reaction Ru(chd)(CO)3* → Ru(CO)3* + chd* on Ru(0001) precovered with 7.5 O per nm², 1.59 nm² cell, chd: 1,3-cyclohexadiene
functional: optB88-vdW//rev-vdW-DF2
remark: the same calculation in rev-vdW-DF2 missed its lab check on clean surfaces' barriers; only an estimate, as no saddle converged; the clean surface's value is doubtful
coverage-induced shift of the transition-state energy from its clean-surface value, both relative to the gas phase: 1.80 eV